Calculations on the point defect Au(Pt) in tetragonal Zr2PtNi2 in P4/mbm (1-in-6 replacement) with PET-OMat-S (machine-learned potential) yield a substitution energy E_sub of 0.68 eV.
Calculations on the point defect Re(Ta) in monoclinic Sr2ScTaO6 in C2/m (1-in-4 replacement) with hybrid DFT (HSE06) (remark: doubtful: two programs disagree under PBEsol) yield a substitution energy E_sub of 5.66 eV.
Calculations on the point defect Pb(Fe) (site 1 of 2) in orthorhombic iron disilicide (1-in-8 replacement) with DFT (r2SCAN) yield a substitution energy E_sub of 7.00 eV.
Calculations on the point defect Se(As) (next to 2 Cu and 2 Ge) in monoclinic CuGe2As3 in Cm (1-in-15 replacement) with DFT-PBEsol yield a substitution energy E_sub of -0.03 eV.